Simulation summary

B1 BaO was studied in harmonic phonons in HSE06 (as a correction to r2SCAN's), where its ⟨ω$_{ph}$⟩ (HSE06) equals 158 cm⁻¹, its vibrational zero-point energy (ZPE) with the HSE06 hybrid functional equals 29.4 meV per atom, its lowest HSE06 phonon frequency among modes that double the primitive cell (negative if imaginary) equals 57.8 cm⁻¹ and its HSE06 maximum phonon frequency ω$_{max}$ equals 404 cm⁻¹.